First-principles data

the reaction CH3C(C)CH2* → CH3C(C)CH* + H* on Ru(10-15) / harmonic transition-state theory on optB88-vdW//rev-vdW-DF2 (remark: the same calculation in rev-vdW-DF2 missed its lab check on barriers) / lg(k_fwd/s⁻¹) at 200 °C 10.8 / lg(k_fwd/s⁻¹) at 300 °C 11.3 / lg(k_fwd/s⁻¹) at 400 °C 11.6 / log10 k_b (s⁻¹ per site, unit coverages) at 300 °C 7.1